DFT results

N on O's site in amorphous In-Ga oxide (In:Ga = 1:1), at an O site originally bonded to Ga at 1.84 Å, Ga at 1.84 Å, In at 2.18 Å by DD-PBE0 (remark: a learned potential made the glass; not checked against measurements, and a related check on crystals missed; a single hole may be bound too weakly; one site in one model; includes a lasting rearrangement of the glass) → (+/0) CTL below the CBM 0.78 eV, (+/0) CTL above the VBM 2.96 eV